1. Ca2Rh3As in R-3m, -0.5% biaxial strain in the (0001) plane: PBEsol+DMFT largest lasting moment of a d shell in the paramagnet 0.058 μB, largest instantaneous moment of a d shell 1.090 μB, mass enhancement of the quasiparticles 1.117
2. Y3NiAg2 in P4/mmm: PBEsol+DMFT largest lasting moment of a d shell in the paramagnet 0.066 μB, largest instantaneous moment of a d shell 1.016 μB, mass enhancement of the quasiparticles 1.072